Relaxed structures from a DFT study of Cu on Ge's site at the 90° Shockley partial in Ge (Fd-3m)

They can include metastable forms and reference structures, such as a clean host or a free molecule. Learned potentials proposed many of the starting structures, and made any amorphous part.

The host after the guest has left (Ge576), relaxed in r2SCAN:
576
Lattice="19.6666 -19.7399 -0.006 21.9507 19.7399 -0.0039 0 0 16.0607" pbc="T T T"
Ge 17.232 -16.063 0.044
Ge 17.15 -13.594 0.022
Ge 24.101 -13.555 0.035
Ge 19.469 -12.759 0.02
Ge 26.368 -12.683 0.031
Ge 12.448 -10.295 0.019
Ge 7.8 -6.94 0.047
Ge 10.133 -6.04 0.042
Ge 37.039 0.337 0.006
Ge 36.856 2.82 0.031
Ge 34.385 6.933 0.028
Ge 27.409 9.466 -0.001
Ge 15.874 10.246 -0.002
Ge 22.745 10.279 -0.006
Ge 29.748 10.298 0.029
Ge 22.717 12.741 0.028
Ge 18.114 13.536 0.036
Ge 25.027 13.567 0.037
Ge 21.932 -16.856 0.078
Ge 10.123 -3.516 0.065
Ge 33.185 -2.989 0.116
Ge 5.28 -2.867 0.1
Ge 39.493 -0.441 0.062
Ge 9.035 3.034 0.113
Ge 31.986 3.585 0.115
Ge 4.534 3.732 0.089
Ge 32.034 6.088 0.068
Ge 15.848 12.673 0.056
Ge 18.037 15.981 0.088
Ge 24.926 16.027 0.073
Ge 20.286 16.856 0.066
Ge 2.587 0.424 0.17
Ge 4.941 -0.407 0.252
Ge 9.488 0.656 0.539
Ge 32.57 -0.639 0.587
Ge 11.862 0.671 1.491
Ge 30.252 -0.673 1.597
Ge 16.445 -0.416 1.774
Ge 18.806 0.409 1.845
Ge 29.774 -10.217 1.949
Ge 27.515 -6.198 1.942
Ge 27.565 -3.766 1.919
Ge 20.769 -3.706 1.919
Ge 13.732 -3.631 1.898
Ge 29.867 -3.057 1.912
Ge 16.134 -2.866 1.899
Ge 23.099 -2.863 1.92
Ge 23.337 -0.407 1.886
Ge 25.663 0.442 1.873
Ge 19.092 2.861 1.903
Ge 26.03 2.887 1.938
Ge 12.3 3.053 1.867
Ge 21.424 3.703 1.919
Ge 14.613 3.757 1.886
Ge 14.672 6.198 1.929
Ge 10.116 7.108 1.944
Ge 13.657 -13.6 2.04
Ge 20.644 -13.574 2.034
Ge 15.982 -12.757 2.028
Ge 22.939 -12.739 2.033
Ge 15.964 -10.282 1.999
Ge 22.906 -10.284 1.996
Ge 18.294 -9.462 1.991
Ge 11.286 -9.427 2.032
Ge 25.197 -9.441 1.99
Ge 32.086 -7.085 1.954
Ge 18.33 -6.996 1.955
Ge 25.217 -6.999 1.958
Ge 11.305 -6.915 2.036
Ge 20.66 -6.168 1.953
Ge 34.356 -6.242 2.046
Ge 13.664 -6.118 1.955
Ge 28.42 3.68 1.964
Ge 21.539 6.164 1.954
Ge 28.517 6.155 1.989
Ge 7.846 6.263 2.049
Ge 16.976 6.988 1.956
Ge 23.867 6.996 1.965
Ge 17.002 9.43 1.999
Ge 30.909 9.45 2.047
Ge 23.907 9.461 1.997
Ge 12.431 10.241 1.957
Ge 19.294 10.269 1.999
Ge 26.235 10.285 2.011
Ge 19.262 12.721 2.036
Ge 26.217 12.757 2.039
Ge 21.548 13.569 2.036
Ge 18.445 -16.865 2.058
Ge 20.743 -16.031 2.068
Ge 6.591 -6.141 2.06
Ge 34.297 -3.807 2.112
Ge 6.514 -3.667 2.093
Ge 36.523 -2.902 2.078
Ge 8.832 -2.765 2.11
Ge 1.419 -0.423 2.134
Ge 40.65 0.405 2.08
Ge 33.345 2.796 2.109
Ge 5.686 2.9 2.106
Ge 35.677 3.662 2.055
Ge 7.906 3.832 2.108
Ge 30.877 6.949 2.063
Ge 21.448 16.028 2.072
Ge 23.734 16.859 2.082
Ge 36.098 -0.455 2.166
Ge 6.059 0.45 2.275
Ge 8.435 -0.322 2.475
Ge 33.728 0.354 2.463
Ge 12.929 -0.309 3.576
Ge 29.247 0.323 3.665
Ge 26.855 -0.414 3.807
Ge 15.327 0.426 3.757
Ge 30.949 -3.914 3.934
Ge 17.28 -3.702 3.916
Ge 24.215 -3.69 3.931
Ge 19.639 -2.878 3.924
Ge 26.53 -2.863 3.917
Ge 12.563 -2.76 3.897
Ge 19.905 -0.423 3.874
Ge 22.245 0.428 3.896
Ge 29.626 2.779 3.928
Ge 15.661 2.874 3.887
Ge 22.545 2.88 3.932
Ge 17.981 3.689 3.915
Ge 24.898 3.718 3.948
Ge 11.252 3.94 3.9
Ge 11.257 6.342 3.94
Ge 13.572 7.042 3.943
Ge 17.176 -13.564 4.042
Ge 24.097 -13.557 4.047
Ge 19.488 -12.74 4.038
Ge 26.365 -12.686 4.044
Ge 12.452 -10.286 4.038
Ge 19.458 -10.278 4.004
Ge 26.336 -10.252 4.002
Ge 14.792 -9.453 4.004
Ge 21.77 -9.449 3.999
Ge 28.627 -9.439 3.961
Ge 14.824 -6.968 3.968
Ge 21.803 -6.988 3.966
Ge 28.631 -7.021 3.952
Ge 30.947 -6.315 3.953
Ge 17.178 -6.169 3.958
Ge 24.113 -6.149 3.962
Ge 18.088 6.146 3.956
Ge 25.015 6.182 3.976
Ge 34.402 6.948 4.046
Ge 20.398 6.984 3.965
Ge 27.364 6.995 3.996
Ge 20.437 9.443 3.999
Ge 13.577 9.461 3.967
Ge 27.407 9.473 4.02
Ge 15.868 10.268 4.004
Ge 22.745 10.281 4.006
Ge 22.718 12.744 4.035
Ge 18.109 13.56 4.04
Ge 25.027 13.572 4.047
Ge 21.924 -16.856 4.082
Ge 17.277 -16.026 4.069
Ge 7.8 -6.935 4.066
Ge 10.135 -6.04 4.057
Ge 10.125 -3.516 4.079
Ge 33.171 -3.006 4.139
Ge 5.284 -2.862 4.108
Ge 39.609 -0.419 4.134
Ge 2.569 0.422 4.144
Ge 37.245 0.413 4.142
Ge 36.917 2.876 4.074
Ge 9.034 3.035 4.128
Ge 32.071 3.531 4.095
Ge 4.528 3.73 4.098
Ge 32.065 6.055 4.065
Ge 29.747 10.305 4.052
Ge 15.837 12.704 4.052
Ge 18.013 16.014 4.081
Ge 24.931 16.033 4.081
Ge 20.28 16.861 4.084
Ge 4.931 -0.404 4.241
Ge 32.716 -0.628 4.59
Ge 9.491 0.658 4.553
Ge 11.861 0.673 5.507
Ge 30.351 -0.644 5.58
Ge 16.439 -0.415 5.796
Ge 25.764 0.425 5.843
Ge 20.778 -3.701 5.936
Ge 27.597 -3.738 5.929
Ge 13.73 -3.629 5.915
Ge 29.91 -3.028 5.924
Ge 16.132 -2.865 5.917
Ge 23.112 -2.857 5.936
Ge 23.401 -0.405 5.882
Ge 18.796 0.41 5.873
Ge 19.086 2.862 5.923
Ge 26.067 2.877 5.937
Ge 12.299 3.055 5.883
Ge 28.47 3.649 5.944
Ge 21.417 3.704 5.94
Ge 14.612 3.761 5.904
Ge 14.67 6.202 5.949
Ge 15.994 -12.746 6.047
Ge 22.954 -12.726 6.05
Ge 15.971 -10.273 6.017
Ge 22.918 -10.271 6.012
Ge 29.775 -10.216 5.966
Ge 18.301 -9.454 6.008
Ge 11.289 -9.423 6.049
Ge 25.209 -9.427 6.006
Ge 32.091 -7.078 5.972
Ge 18.336 -6.989 5.972
Ge 25.234 -6.983 5.974
Ge 20.667 -6.162 5.97
Ge 27.534 -6.177 5.957
Ge 13.664 -6.115 5.971
Ge 28.537 6.133 5.988
Ge 21.535 6.164 5.97
Ge 16.975 6.994 5.965
Ge 23.86 7.002 5.983
Ge 10.115 7.109 5.96
Ge 17.001 9.438 6.002
Ge 23.905 9.466 6.012
Ge 12.432 10.247 5.974
Ge 19.294 10.275 6.006
Ge 26.231 10.293 6.026
Ge 19.265 12.729 6.035
Ge 21.556 13.565 6.046
Ge 18.482 -16.846 6.082
Ge 20.77 -16.014 6.087
Ge 13.668 -13.585 6.061
Ge 20.662 -13.558 6.051
Ge 11.305 -6.912 6.053
Ge 34.365 -6.24 6.064
Ge 6.588 -6.132 6.073
Ge 34.31 -3.806 6.13
Ge 6.514 -3.659 6.105
Ge 36.541 -2.893 6.094
Ge 8.832 -2.763 6.123
Ge 40.779 0.433 6.108
Ge 33.386 2.771 6.133
Ge 5.679 2.901 6.118
Ge 35.702 3.68 6.081
Ge 7.901 3.832 6.122
Ge 7.844 6.264 6.064
Ge 30.9 6.925 6.063
Ge 30.917 9.437 6.055
Ge 26.215 12.764 6.053
Ge 21.459 16.021 6.076
Ge 23.746 16.858 6.093
Ge 1.498 -0.416 6.156
Ge 36.181 -0.438 6.202
Ge 6.047 0.449 6.278
Ge 8.428 -0.319 6.481
Ge 33.805 0.332 6.529
Ge 12.921 -0.309 7.593
Ge 29.32 0.336 7.679
Ge 26.913 -0.408 7.82
Ge 15.316 0.426 7.774
Ge 17.285 -3.698 7.932
Ge 24.237 -3.68 7.946
Ge 19.647 -2.874 7.939
Ge 26.559 -2.852 7.934
Ge 12.559 -2.76 7.913
Ge 19.934 -0.421 7.882
Ge 22.292 0.424 7.897
Ge 29.654 2.79 7.941
Ge 15.659 2.872 7.902
Ge 22.558 2.88 7.939
Ge 17.977 3.695 7.931
Ge 24.913 3.71 7.945
Ge 11.249 3.942 7.916
Ge 19.468 -10.268 8.021
Ge 26.344 -10.243 8.019
Ge 14.796 -9.448 8.021
Ge 21.78 -9.439 8.016
Ge 28.634 -9.428 7.977
Ge 14.827 -6.963 7.984
Ge 21.815 -6.979 7.982
Ge 28.643 -7.008 7.969
Ge 30.959 -6.298 7.973
Ge 17.181 -6.165 7.974
Ge 24.127 -6.138 7.979
Ge 30.974 -3.894 7.957
Ge 18.084 6.153 7.97
Ge 25.02 6.176 7.982
Ge 11.255 6.345 7.957
Ge 20.397 6.986 7.977
Ge 27.37 6.985 7.992
Ge 13.569 7.052 7.963
Ge 20.438 9.442 8.006
Ge 13.574 9.475 7.989
Ge 27.409 9.468 8.026
Ge 15.874 10.26 8.015
Ge 22.745 10.281 8.021
Ge 22.721 12.742 8.05
Ge 18.125 13.551 8.047
Ge 21.935 -16.849 8.106
Ge 17.302 -16.01 8.09
Ge 17.192 -13.551 8.059
Ge 24.104 -13.55 8.066
Ge 19.502 -12.729 8.055
Ge 26.371 -12.678 8.062
Ge 12.457 -10.281 8.056
Ge 7.798 -6.932 8.074
Ge 10.132 -6.037 8.072
Ge 10.121 -3.514 8.095
Ge 5.286 -2.862 8.125
Ge 39.713 -0.415 8.119
Ge 37.397 0.438 8.101
Ge 36.951 2.885 8.088
Ge 9.03 3.038 8.143
Ge 32.104 3.525 8.109
Ge 4.537 3.737 8.118
Ge 32.079 6.054 8.081
Ge 34.412 6.954 8.065
Ge 29.746 10.308 8.053
Ge 15.855 12.69 8.059
Ge 25.029 13.572 8.064
Ge 18.045 16.001 8.079
Ge 24.934 16.031 8.096
Ge 20.307 16.857 8.087
Ge 33.208 -3.017 8.173
Ge 2.611 0.431 8.174
Ge 4.956 -0.401 8.266
Ge 9.476 0.658 8.569
Ge 32.809 -0.641 8.681
Ge 11.851 0.671 9.522
Ge 30.426 -0.61 9.62
Ge 16.442 -0.415 9.804
Ge 20.787 -3.697 9.95
Ge 13.729 -3.629 9.93
Ge 29.937 -2.983 9.941
Ge 16.132 -2.865 9.931
Ge 23.43 -0.403 9.898
Ge 18.802 0.412 9.874
Ge 25.805 0.425 9.861
Ge 19.091 2.864 9.933
Ge 26.067 2.88 9.944
Ge 12.296 3.052 9.897
Ge 21.424 3.706 9.948
Ge 28.457 3.66 9.94
Ge 14.609 3.757 9.917
Ge 15.976 -10.267 10.033
Ge 22.924 -10.266 10.029
Ge 29.78 -10.203 9.985
Ge 18.305 -9.45 10.024
Ge 25.216 -9.418 10.023
Ge 18.341 -6.985 9.987
Ge 25.246 -6.972 9.992
Ge 32.097 -7.041 10.003
Ge 20.672 -6.158 9.984
Ge 27.55 -6.16 9.975
Ge 13.663 -6.115 9.987
Ge 27.624 -3.721 9.951
Ge 23.125 -2.853 9.95
Ge 28.531 6.142 9.993
Ge 14.67 6.197 9.96
Ge 21.537 6.167 9.982
Ge 16.973 6.994 9.982
Ge 23.866 6.997 9.993
Ge 10.119 7.119 9.978
Ge 17.002 9.438 10.02
Ge 23.906 9.462 10.025
Ge 12.431 10.274 10
Ge 19.3 10.261 10.016
Ge 26.234 10.286 10.038
Ge 19.276 12.708 10.041
Ge 18.481 -16.849 10.108
Ge 20.771 -16.013 10.11
Ge 13.683 -13.581 10.077
Ge 20.663 -13.556 10.071
Ge 16.004 -12.739 10.063
Ge 22.956 -12.722 10.068
Ge 11.286 -9.42 10.063
Ge 11.304 -6.91 10.068
Ge 34.393 -6.261 10.073
Ge 6.588 -6.138 10.089
Ge 34.369 -3.839 10.139
Ge 6.51 -3.663 10.124
Ge 36.588 -2.901 10.081
Ge 8.828 -2.763 10.142
Ge 36.379 -0.425 10.11
Ge 40.812 0.433 10.125
Ge 5.684 2.904 10.139
Ge 35.728 3.684 10.101
Ge 7.905 3.837 10.14
Ge 7.849 6.27 10.082
Ge 30.885 6.952 10.053
Ge 30.911 9.453 10.058
Ge 26.215 12.759 10.069
Ge 21.561 13.561 10.061
Ge 21.468 16.016 10.09
Ge 23.752 16.858 10.109
Ge 1.52 -0.415 10.174
Ge 33.419 2.783 10.158
Ge 6.047 0.451 10.311
Ge 8.426 -0.32 10.507
Ge 34.08 0.375 10.485
Ge 12.923 -0.309 11.605
Ge 29.381 0.358 11.728
Ge 26.952 -0.411 11.847
Ge 15.321 0.426 11.785
Ge 17.283 -3.701 11.944
Ge 19.643 -2.876 11.948
Ge 12.559 -2.76 11.928
Ge 19.924 -0.421 11.886
Ge 22.276 0.426 11.893
Ge 29.624 2.821 11.942
Ge 15.661 2.872 11.915
Ge 17.981 3.693 11.943
Ge 11.251 3.939 11.93
Ge 19.462 -10.276 12.037
Ge 26.359 -10.222 12.035
Ge 14.791 -9.453 12.036
Ge 21.775 -9.443 12.032
Ge 28.653 -9.391 11.994
Ge 14.825 -6.967 11.999
Ge 21.813 -6.982 11.997
Ge 28.679 -6.957 11.99
Ge 17.178 -6.168 11.988
Ge 30.991 -6.184 12.001
Ge 24.127 -6.138 11.994
Ge 24.241 -3.679 11.962
Ge 31.029 -3.736 12.003
Ge 26.568 -2.85 11.954
Ge 22.557 2.881 11.951
Ge 24.915 3.71 11.957
Ge 18.087 6.152 11.984
Ge 25.021 6.176 11.996
Ge 11.257 6.341 11.971
Ge 13.572 7.042 11.972
Ge 20.399 6.988 11.994
Ge 27.372 6.981 12.009
Ge 20.436 9.446 12.028
Ge 13.579 9.462 11.995
Ge 27.409 9.465 12.042
Ge 15.875 10.257 12.037
Ge 22.746 10.279 12.037
Ge 21.936 -16.85 12.126
Ge 17.277 -16.029 12.116
Ge 17.178 -13.568 12.078
Ge 24.11 -13.543 12.082
Ge 19.491 -12.738 12.074
Ge 26.378 -12.664 12.078
Ge 12.453 -10.283 12.069
Ge 7.798 -6.937 12.092
Ge 10.131 -6.038 12.088
Ge 10.12 -3.515 12.111
Ge 5.281 -2.864 12.146
Ge 39.755 -0.429 12.136
Ge 37.453 0.39 12.116
Ge 36.929 2.829 12.117
Ge 32.031 3.597 12.064
Ge 4.539 3.74 12.136
Ge 32.054 6.098 12.06
Ge 34.397 6.952 12.068
Ge 29.747 10.3 12.071
Ge 15.854 12.687 12.09
Ge 22.718 12.74 12.069
Ge 18.136 13.517 12.051
Ge 25.027 13.569 12.081
Ge 18.062 15.952 12.07
Ge 24.928 16.03 12.117
Ge 20.313 16.843 12.102
Ge 33.335 -2.981 12.179
Ge 2.586 0.426 12.215
Ge 9.033 3.035 12.159
Ge 4.94 -0.404 12.295
Ge 9.482 0.656 12.587
Ge 33.899 -0.647 12.741
Ge 11.857 0.67 13.538
Ge 16.444 -0.415 13.818
Ge 13.73 -3.629 13.944
Ge 16.133 -2.865 13.944
Ge 36.158 -0.628 13.903
Ge 23.392 -0.408 13.893
Ge 30.194 -0.441 13.882
Ge 18.804 0.411 13.887
Ge 25.753 0.423 13.852
Ge 19.092 2.863 13.947
Ge 12.3 3.052 13.912
Ge 14.613 3.756 13.931
Ge 15.944 -10.313 14.046
Ge 22.923 -10.266 14.043
Ge 29.776 -10.215 13.994
Ge 18.279 -9.479 14.037
Ge 25.217 -9.413 14.037
Ge 32.089 -7.074 13.996
Ge 18.324 -7.007 14
Ge 25.249 -6.964 14.005
Ge 20.657 -6.173 13.997
Ge 13.662 -6.116 14.001
Ge 27.553 -6.138 13.993
Ge 20.772 -3.708 13.96
Ge 27.643 -3.689 13.976
Ge 23.107 -2.861 13.958
Ge 29.957 -2.905 14.011
Ge 26.058 2.875 13.962
Ge 21.424 3.704 13.962
Ge 28.453 3.654 13.974
Ge 28.53 6.137 14.016
Ge 14.673 6.196 13.975
Ge 21.538 6.166 13.998
Ge 16.976 6.991 13.998
Ge 23.867 6.997 14.009
Ge 10.116 7.11 13.989
Ge 17.003 9.434 14.04
Ge 23.906 9.462 14.042
Ge 12.429 10.249 13.997
Ge 19.296 10.271 14.042
Ge 18.474 -16.862 14.122
Ge 20.765 -16.02 14.125
Ge 20.66 -13.563 14.085
Ge 15.94 -12.804 14.074
Ge 22.954 -12.724 14.082
Ge 11.284 -9.423 14.078
Ge 11.303 -6.912 14.083
Ge 34.374 -6.287 14.115
Ge 6.588 -6.14 14.105
Ge 6.511 -3.665 14.141
Ge 36.62 -3.016 14.093
Ge 33.102 2.78 14.146
Ge 35.564 3.538 14.094
Ge 35.549 6.06 14.075
Ge 7.846 6.264 14.095
Ge 30.889 6.934 14.082
Ge 30.911 9.441 14.08
Ge 26.234 10.285 14.054
Ge 19.265 12.723 14.077
Ge 26.214 12.757 14.085
Ge 21.555 13.559 14.084
Ge 21.453 16.014 14.117
Ge 23.739 16.854 14.133
Ge 34.361 -3.869 14.184
Ge 8.829 -2.765 14.158
Ge 1.478 -0.422 14.223
Ge 40.745 0.415 14.189
Ge 5.684 2.9 14.154
Ge 7.904 3.832 14.155
Ge 6.048 0.448 14.328
Ge 32.463 0.38 14.389
Ge 8.428 -0.322 14.523
Ge 12.928 -0.31 15.621
Ge 15.325 0.425 15.801
Ge 12.562 -2.76 15.943
Ge 19.923 -0.423 15.901
Ge 26.717 -0.412 15.918
Ge 22.274 0.424 15.912
Ge 29.028 0.379 15.853
Ge 15.663 2.871 15.931
Ge 11.252 3.939 15.944
Ge 19.448 -10.294 16.048
Ge 26.339 -10.249 16.048
Ge 14.786 -9.46 16.048
Ge 21.762 -9.458 16.043
Ge 28.629 -9.434 16.005
Ge 14.822 -6.972 16.011
Ge 21.797 -6.997 16.009
Ge 28.634 -7.015 15.998
Ge 30.949 -6.312 15.998
Ge 17.175 -6.171 16.002
Ge 24.107 -6.153 16.006
Ge 30.969 -3.908 15.997
Ge 17.281 -3.703 15.958
Ge 24.207 -3.697 15.974
Ge 19.642 -2.879 15.964
Ge 26.518 -2.869 15.97
Ge 29.551 2.809 16.023
Ge 22.554 2.879 15.968
Ge 17.982 3.692 15.959
Ge 24.91 3.71 15.976
Ge 18.088 6.15 16.001
Ge 25.021 6.176 16.013
Ge 11.257 6.341 15.984
Ge 13.571 7.042 15.986
Ge 20.399 6.986 16.01
Ge 27.371 6.984 16.029
Ge 20.436 9.445 16.046
Ge 13.575 9.462 16.008
